Simulation summary

compound & system & method & remark & segregation energy at the most stable site, relative to a substitutional site in bulk Mo (negative = favorable segregation) [eV] \\
\hline
Ni-doped Σ11 (113)[1$\bar{1}$0] symmetric tilt grain boundary in bcc Mo & 1 solute atom per 0.99 nm² & RPBE & the same calculation in r2SCAN missed its lab check & -1.29 \\